Computed values

When GaAl₃Te₆ (C2/m) (no spin) is calculated with r2SCAN+rVV10, the E_f is -0.45 eV per atom.
When the (110) surface of MnFePd2 (P4/mmm) is calculated with r²SCAN, the surface energy γ is 1.76 J m⁻².
When Hf₂Mn₃Al (P6₃/mmc) (j: 0.6, double counting: fixed, bands: pbesol, kelvin: 600) is calculated with PBEsol+DMFT at 600 K with J = 0.6 eV and a fixed double counting, paramagnetic, the PM-state E_gap (DMFT) is 0.0 eV, the m*/m_band (DMFT) is 1.70, the linear specific-heat coefficient γ (DMFT, per f.u.) is 22.5 mJ/(mol K²), the maximum persistent local magnetic moment along one axis in the paramagnetic state (DMFT) is 0.72 Bohr magnetons and the maximum DMFT instantaneous local moment √⟨m_z²⟩ is 2.12 Bohr magnetons.
When V₄O₅F₇ (P1) is calculated with r2SCAN+U, the density ρ is 3.51 g/cm³.
When NaZnBi₆ (P6/mmm) is calculated with r²SCAN, the magnetic moment is 0.00 Bohr magnetons per atom.
When Ti₂FePd (Fm3̄m) is calculated with r²SCAN, the maximum local magnetic moment is 2.13 Bohr magnetons, the Js is 0.02 T, the unsigned degree of spin polarisation at EF is 45 % and the energy of the lowest non-ferromagnetic order relative to the ferromagnetic state is 91 meV per magnetic atom.
When Nb₂Te₅ (P2₁/m) is calculated with r²SCAN, the E_f is -0.47 eV per atom.
When the (101) surface of ScBP₂ (I4̄2d) is calculated with r²SCAN (remark: perhaps lowered by a distortion), the surface energy γ is 0.85 J m⁻².
When PtHfTeSe₆ (P1) is calculated with r2SCAN+rVV10, the density ρ is 6.76 g/cm³, the formation energy ΔEcp relative to the most competing phases is 30 meV atom⁻¹ and the cohesive energy of the solid is 4.14 eV per atom.
We ran r2SCAN+U on Gd₂Mn₂O₇ (Cmc2₁) (remark: the magnetic order is undecided) and found that its magnetic moment is 1.82 Bohr magnetons per atom.
When Sr4As2Te (I-42d) is calculated with r2SCAN+rVV10, the bulk elastic modulus is 39 GPa.
We ran r2SCAN+D4 on Y₂PtBiSb (P6̄m2) and found that its density ρ is 8.75 g/cm³, its formation energy ΔEcp relative to the most competing phases is 131 meV atom⁻¹ and its N(EF) is 0.06 per eV per atom.
When IrWSe5 (P-1) is calculated with r2SCAN+rVV10, the density ρ is 8.59 g/cm³, the formation energy ΔEcp relative to the most competing phases is 55 meV atom⁻¹, the cohesive energy of the solid is 4.61 eV per atom and the N(EF) is 0.20 per eV per atom.
When Os3ReO8 (Immm) is calculated with r²SCAN, the V/N is 10.8 Å3/atom.
We ran r2SCAN+rVV10 on CsCeSiSe₄ (P2₁2₁2₁) and found that its V/N is 30.9 Å3/atom.
When V₂OS₃ (Pm) is calculated with r2SCAN+rVV10 (remark: the magnetic order is undecided), the maximum local magnetic moment is 0.91 Bohr magnetons, the Js is 0.00 T, the unsigned degree of spin polarisation at EF is 0.00 % and the energy of the lowest non-ferromagnetic order relative to the ferromagnetic state is -2 meV per magnetic atom.
When the (0001) surface of Y2Mn3Ge (R-3m) is calculated with r²SCAN, the workfunction is 2.84 eV.
When CsCuHfS3 (Pnma) is calculated with r²SCAN, the bulk elastic modulus is 42 GPa.
When SrAg₂F₄ (P4/nmm) is calculated with HSE, the calculated bandgap energy is 2.57 eV.
When LiBe4H5(BH4)4 (P-4) is calculated with HSE, the calculated bandgap energy is 6.33 eV.
When InW₂N₅ (Pbam) is calculated with r²SCAN, the E_f is -0.28 eV per atom.
Experiment gives YN (Fm-3m) a density of 5.9 g/cm³ and a cohesive energy of 1197 kJ/mol, or 6.203 eV per atom (heats of formation). We ran r²SCAN on rock-salt YN (Fm3̄m) and found that its density ρ is 5.83 g/cm³, its formation energy ΔEcp relative to the most competing phases is -334 meV atom⁻¹ and its cohesive energy of the solid is 6.41 eV per atom.
We ran r²SCAN on InTaF₃ (P3̄) and found that its density ρ is 6.12 g/cm³, its formation energy ΔEcp relative to the most competing phases is 99 meV atom⁻¹, its cohesive energy of the solid is 5.01 eV per atom and its N(EF) is 0.12 per eV per atom.
We ran r2SCAN+rVV10 on La2FeTe4 (C2) and found that its density ρ is 6.34 g/cm³, its formation energy ΔEcp relative to the most competing phases is 172 meV atom⁻¹ and its cohesive energy of the solid is 4.58 eV per atom.